First-principles data

## Ge-on-Zn substitutional defect near the amorphous Al2O3/amorphous InGaZn4O7 heterointerface, 2.3 Å into the a-InGaZn4O7 from interface 1
TASK results
remark: one site in one model; shallow levels aren't counted
stable charge q between the valence and conduction band edges of a-InGaZn4O7: 2 e

## near-interface oxygen vacancy in a-HfO2/a-InGaZn4O7, d = 3.1 Å from interface 2 into a-HfO2, first shell 3 Hf / 1 Zn
TASK results
remark: one site in one model; shallow levels aren't counted; a nearby site is lower; a lower state of another sort isn't counted; a lower structure may be missing
stable charge q between the valence and conduction band edges of a-InGaZn4O7: 2 e